low-density amorphous InGaZnO4 (4.75 g/cm³), In atom (bonded to 4 O; 2.71 Å from the defect) at interstitial H (charge -1; as a hydroxyl; nearest metals Zn at 2.5 Å, In at 2.7 Å, In at 2.7 Å, Ga at 2.9 Å and Ga at 3.6 Å)
functional: r²SCAN
remark: not checked against measurements; a learned potential made the glass; it may ionize in a larger cell; metals trap two of the electrons, and in HSE06 such forms are almost never as stable as charge +1; without the cell's charged background, about 0.2 eV higher per unit of positive charge; with the core hole its sign may differ
initial-state In 1s binding-energy shift (relative to its element's mean in the defect-free film): -0.40 eV
initial-state In 1s binding-energy shift (relative to the same atom without the defect): -0.49 eV

methylated amorphous SiO2 with 2.8 Si-CH3/nm² and 1.4 OH/nm² (model of SiOCH), reaction OH* + triazole → C2H2N3* + H2O (triazole = 1,2,4-triazole), 1.45 nm² supercell, gas pressure 10 Pa
functional: transition-state theory on HSE06-D3(BJ)//r2SCAN+rVV10
remark: r2SCAN+rVV10 missed its lab check on sticking probabilities; one patch of a glass that a learned potential made; the slab may have a lower form
log10 of the net rate per site in s⁻¹, ignoring competing reactions (150 °C): -7.7
log10 of the net rate per site in s⁻¹, ignoring competing reactions (250 °C): -6.4
log10 of the net rate per site in s⁻¹, ignoring competing reactions (350 °C): -5.5
log10 of the net rate per site in s⁻¹, ignoring competing reactions (450 °C): -4.9

gaseous Ti2(OiPr)6Cl2, from the crystal with space group P43212, 4 formula units per primitive cell
functional: rev-vdW-DF2
dipole moment: 4.42 D
lowest harmonic wavenumber: 15 cm-1
mean Ti-Cl bond length: 2.302 Å
mean Ti-O bond length: 1.913 Å
mean bridged Ti-Ti distance: 3.245 Å

(NH2 + H)/Si(100)-(2×1) at one pair per dimer with all NH2 along the same edge of the row, reaction N-H* + BCl3 → N-BCl2* + HCl (first ligand exchange), simulation cell of area 1.18 nm²
functional: rev-vdW-DF2//r2SCAN+rVV10
remark: not checked against measurements
adsorption energy before reaction (negative if bound): -1.48 eV
reaction energy (from the separated reactants to the separated products): -0.63 eV
reaction energy (from the separated reactants to the adsorbed products, before desorption): -1.46 eV
desorption energy of the gaseous product: 0.82 eV

amorphous In-Ga-Zn oxide (In:Ga:Zn = 2:1:3), O atom (bonded to 2 In, 1 Ga and 1 Zn; 2.85 Å from the defect) at an O vacancy holding two H (charge +2; as one H on metal and a hydroxyl; the missing O was bonded to 1 In and 3 Zn; nearest metals Zn at 1.7 Å, Zn at 2.2 Å, Zn at 2.2 Å, In at 2.5 Å and Zn at 3.0 Å)
functional: r²SCAN
remark: not checked against measurements; a learned potential made the glass; without the cell's charged background, about 0.2 eV higher per unit of positive charge; with the core hole its sign may differ
initial-state O 1s binding-energy shift (relative to its element's mean in the defect-free film): 0.69 eV
initial-state O 1s binding-energy shift (relative to the same atom without the defect): -0.09 eV

LaOBr → LaO + Br (gas phase)
functional: ωB97M-V//ωB97X-D3(BJ)
remark: not checked against measurements
bond dissociation energy at 0 K: 4.32 eV

the reaction SiBr2* → SiBr* + Br* on Si-terminated C49-TiSi2(021) (axes a < c < b)
functional: harmonic transition-state theory on optB88-vdW//rev-vdW-DF2
remark: the same calculation in rev-vdW-DF2 missed its lab check on barriers; the surface itself rearranges
log10 of the forward rate constant in s⁻¹ (200 °C): 10.5
log10 of the forward rate constant in s⁻¹ (300 °C): 10.9
log10 of the forward rate constant in s⁻¹ (400 °C): 11.2
log10 of the backward rate constant in s⁻¹ (300 °C, per site at unit coverages): 4.7
log10 of the reaction probability per collision from the gas (300 °C): 0.0

amorphous InZnO_x (In/Zn = 1/3), In atom (bonded to 5 O; 3.28 Å from the defect) at an O vacancy holding one H (charge +1; as H on metal; the missing O was bonded to 3 In and 1 Zn; nearest metals Zn at 2.0 Å, In at 2.1 Å, In at 2.2 Å, In at 2.7 Å and Zn at 2.8 Å)
functional: HSE06 on r2SCAN geometries
remark: such values missed their lab check, which had only other elements; a learned potential made the glass
quadrupole coupling C_Q of ¹¹⁵In: 214 MHz

HfZrO4 (Pc), V_Zr center, polar orthorhombic phase, Hf and Zr in alternate (001) planes, charge -3, spin 1/2, about C1 symmetry, nucleus: O with 1 Hf at 2.12 Å, 1 Zr at 2.13 Å and 1 O at 2.20 Å, with the most spin
functional: r2SCAN on HSE06 geometries
remark: this charge is never the stable one; in a test radical the isotropic part was over 25% off the all-electron value
isotropic ¹⁷O hyperfine coupling a: -92.3 MHz
axial ¹⁷O hyperfine coupling b (A∥ = a + 2b): -118 MHz

1,3-dimethylimidazol-2-ylidene adsorbed on bare α-MoO3(010), 0.77 intact molecules per nm²
functional: ωB97M-V//r2SCAN+rVV10
adsorption energy (negative if bound): -2.47 eV

MoOBr2* on Si-terminated t-MoSi2(112)
functional: detailed balance with unit sticking on r2SCAN+rVV10//rev-vdW-DF2
remark: the same calculation in rev-vdW-DF2 missed its lab check on binding energies; some starts fell apart, so it may be short-lived
log10 of the desorption rate constant in s⁻¹ (200 °C): -28.2
log10 of the desorption rate constant in s⁻¹ (300 °C): -20.0
log10 of the desorption rate constant in s⁻¹ (400 °C): -14.3

zinc blende SiGe (F-43m), V_Si center, an ordered alloy, charge -1, spin 3/2, about Td symmetry, nucleus: Ge with 4 Si at 2.40 to 2.41 Å, 4.07 Å from the atom with the most spin, mean of 12 alike
functional: HSE06
remark: the isotropic part lacks core polarization
isotropic ⁷³Ge hyperfine coupling a: -3.28 MHz
axial ⁷³Ge hyperfine coupling b (A∥ = a + 2b): -0.66 MHz